Computed values

brookite TiO$_{2}$:Si (4 Si_Ti in 8 f.u.), single quasirandom atomic arrangement, relaxed to σ$_{ij}$ = 0 by r2SCAN+rVV10 (remark: this method missed its lab check; these methods wrongly put other TiO2 phases below rutile; the brookite cell's phonons weren't tested) => total energy referenced to the rutile polymorph 13.1 meV per formula unit
a 5-atom Al cluster on Si(111), with one H on each top Si atom, lowest form found, unreacted with the surface by r2SCAN+rVV10 (remark: this method missed its lab check; a larger cell may hold a lower, longer shape; rests on an intact structure that is metastable against reacting with the surface; the heaped form may be barely stable, or a saddle) => E$_{b}$ = [n E$_{adatom}$/slab − E$_{cluster}$/slab − (n − 1) E$_{slab}$]/n 1.16 eV, adatom detachment energy (one atom, final state an isolated adatom) 1.43 eV, formation energy per atom with respect to bulk metal 1.76 eV, average energy per atom needed to remove all atoms of the cluster from the surface to vacuum as free atoms 1.98 eV, fragmentation energy into adsorbed clusters of 3 and 2 atoms 2.55 eV
bare Co(0001) surface, surface Co atom (bonded to 9 Co, and to N of the adsorbate; level with the adsorbate-free surface's top heavy atom) beside intact adsorbed pyrrole, surface coverage 1.19 nm⁻² by r2SCAN+rVV10 => shortest Co–Co bond length 2.41 Å, maximum Co–Co bond length 2.55 Å, Co(surface)-N(adsorbate) bond distance 2.02 Å
bare monoclinic HfO2(-111), reaction MoCl5 → MoCl4* + Cl* (dissociative adsorption), 1.31 nm² cell by RPBE//r2SCAN+rVV10 (remark: r2SCAN+rVV10 missed its lab check on barriers) => activation energy from the adsorbed state 0.25 eV, saddle-point energy relative to the separated reactants -1.02 eV, reverse barrier 0.22 eV
cobalt monoaluminide (CoAl) in Pm$\bar{3}$m, free-standing (110) slab, 0.8 nm thick,, 4-atomic-layer slab, ordered H adsorption on the top side at a coverage of 8.9 × 10¹⁴ atoms/cm², conduction along [001] at 300 K by r2SCAN on rescaled PBEsol geometries (remark: not checked against measurements) => conductance per unit width in the ballistic limit (Fermi energy shifted by -0.2 eV) 8.64 G₀/nm, conductance per unit width in the ballistic limit (Fermi energy shifted by -0.1 eV) 8.35 G₀/nm, conductance per unit width in the ballistic limit (Fermi energy shifted by +0.1 eV) 6.17 G₀/nm, conductance per unit width in the ballistic limit (Fermi energy shifted by +0.2 eV) 5.71 G₀/nm
clean TiN(100) surface, reaction [C5H9O2]* + Ru(tmm)(CO)3 → [C5H9O2]Ru(tmm)(CO)2* + CO (Ru(tmm)(CO)3 = tricarbonyl(trimethylenemethane)ruthenium) at a full inhibitor layer of pivalic acid (bound by tBuCOOH → C5H9O2* + ½ H2; 3.9 per nm²), slab cell with a surface area of 1.78 nm² by r2SCAN+rVV10 (remark: not checked against measurements; from a constrained structure, not a true saddle; its electronic state is in doubt; the reference layer relaxed to a lower form) => activation barrier from the adsorbed state 9.14 eV
isolated neutral K–Ru atom pair, projectile: K, target: Ru at rest, energy: lab frame, scattering: classical, potential: repulsive part, state: lowest found by scalar-relativistic r2SCAN (remark: not checked against measurements) => S$_{n}$(E = 139 eV) 216 eV Å², S$_{n}$(E = 416 eV) 402 eV Å², S$_{n}$(E = 1387 eV) 725 eV Å², S$_{n}$(E = 4161 eV) 1070 eV Å²
hydroxylated monoclinic ZrO$_{2}$($\bar{1}$11) facet bearing 4.5 bridging OH groups per square nanometer, tricarbonyl(trimethylenemethane)ruthenium adsorbed on a full inhibitor layer of acetylacetone (enol) (bound by Hacac + OH* → C5H7O2* + H2O; 3.0 per nm²), at a gas pressure of 10 Pa, in a 1.33 nm² simulation cell by transition-state theory on optB88-vdW//r2SCAN+rVV10 (remark: not checked against measurements; with estimated vibrations) => log10 of the equilibrium fractional coverage by the intact molecule at 250 °C, ignoring reactions -8.5
amorphous indium gallium zinc oxide (In:Ga:Zn = 1:4:1 in atomic ratio) with interstitial oxygen, at a site where it rests at charge 0 as a peroxide ion, with O bonded to Ga at 2.03 Å, Ga at 2.10 Å, and O bonded to Zn at 2.03 Å, In at 2.17 Å, In at 2.25 Å by HSE06 (remark: a learned potential made the glass; not checked against measurements, and a related check on crystals missed; a single hole may be bound too weakly; one site in one model) => correlation energy U including structural relaxation -0.74 eV
gas-phase ion-pair formation e⁻ + W(O)Me → WMe⁺ + O⁻ + e⁻ by B2GP-PLYP-D3(BJ)//ωB97X-D3(BJ) (remark: not checked against measurements) => thermodynamic energy threshold E$_{thr}$ at 0 K 13.39 eV
boron at the Σ3 (111)[1$\bar{1}$0] symmetric tilt grain boundary in fcc iridium, 0.77 nm² per solute atom by RPBE (remark: the same calculation in r2SCAN missed its lab check) => min E$_{seg}$ vs. interstitial solute in bulk Ir (E$_{seg}$ < 0: segregation favored) 0.02 eV
transition state for the gas-phase abstraction reaction Zn(C$_{2}$H$_{5}$)$_{2}$ + OH → Zn(CH$_{3}$CH)(C$_{2}$H$_{5}$) + H$_{2}$O, reaction path with spin multiplicity 2 by ωB97X-D3(BJ) => C-H distance (breaking bond) 1.40 Å, order of the breaking carbon-hydrogen bond from Mayer analysis 0.48, distance between the O and H atoms of the bond being made 1.25 Å, Mayer bond order between the bond-forming O and H atoms 0.42
aqueous cleavage of the Si-Si bond of SiH(NH2)2-SiH3 (a cluster model of silicon-rich nitride) by HF2⁻, explicit solvation by 3 further H2O, 1 mol dm⁻³ etchant, by an associative mechanism by LC-ωPBE-D3(BJ)/SMD//B3LYP-D4 (remark: this method missed its lab check; in ωB97M-V/SMD it lies below a neighboring minimum, so is no barrier from that side) => G(TS1) − G(separated reactants) for Si–F formation at 25 °C 32.5 kJ mol⁻¹
bare Rh(111) surface, N atom (in C4H13NSi2; bonded to H and 2 Si, and to Rh of the surface) of reacted SiMe3(NHSiMe3) (split into C4H13NSi2 (on Rh) and 2 × CH3 (on Rh)), surface coverage 1.01 nm⁻² by r2SCAN ΔSCF on r2SCAN+rVV10 geometries (remark: not checked against measurements; other products may be lower) => core-level N 1s binding-energy shift (relative to N bonded to H and 2 Si in gaseous SiMe3(NHSiMe3), after adding the adsorbate-free surface's work function) 0.10 eV, initial-state part of the N 1s shift (relative to N bonded to H and 2 Si in gaseous SiMe3(NHSiMe3), after adding the adsorbate-free surface's work function) 2.81 eV, final-state (screening) part of the N 1s shift (relative to N bonded to H and 2 Si in gaseous SiMe3(NHSiMe3), after adding the adsorbate-free surface's work function) -2.71 eV
gaseous Al(Si(CH3)(OSiH3)2)(CH3CH(CH3)O)(CH3) by ωB97X-D3(BJ) => μ 2.16 D
an adatom of B on free-standing monolayer h-BN by r2SCAN+rVV10 (remark: not checked against measurements) => binding energy of the free neutral atom to the sheet (positive if bound) 0.67 eV